r²SCAN, for the best-conducting or the mean polarisation run on Pd2Al in Pnma finished: lowest plasmon excitation energy (polarization-averaged or polarized along the best-conducting direction) = 15.69 eV
PBEsol, for the best-conducting or the mean polarisation run on Cu1 P2 Zr2 in No. 194, wavelength: 633, thickness: 10 (remark: above a zero of ε1 at 1.66 eV that is too damped to count) finished: lowest plasmon excitation energy (polarization-averaged or polarized along the best-conducting direction) = 18.78 eV
PBEsol, for the best-conducting or the mean polarisation run on LiGa2Al2 in I4/mmm, wavelength: 250, thickness: 10 (remark: above a zero of ε1 at 1.36 eV that is too damped to count) finished: lowest plasmon excitation energy (polarization-averaged or polarized along the best-conducting direction) = 13.39 eV
r²SCAN, for the best-conducting or the mean polarisation run on Mg6 Pd1 Pt1 in No. 123 finished: lowest plasmon excitation energy (polarization-averaged or polarized along the best-conducting direction) = 12.47 eV
PBEsol, for the best-conducting or the mean polarisation run on Ca1 Li1 Mg1 in No. 74, wavelength: 350, thickness: 10 finished: lowest plasmon excitation energy (polarization-averaged or polarized along the best-conducting direction) = 8.99 eV
r²SCAN+rVV10, for the best-conducting or the mean polarisation run on Ba3Pt2Zn2As4 in P-3m1 finished: lowest plasmon excitation energy (polarization-averaged or polarized along the best-conducting direction) = 11.92 eV
r²SCAN+rVV10, for the best-conducting or the mean polarisation run on Cs1 Cu2 S2 in No. 139 finished: lowest plasmon excitation energy (polarization-averaged or polarized along the best-conducting direction) = 1.29 eV
r²SCAN, for the best-conducting or the mean polarisation run on Ca1 In1 Zn1 in No. 194 finished: lowest plasmon excitation energy (polarization-averaged or polarized along the best-conducting direction) = 11.62 eV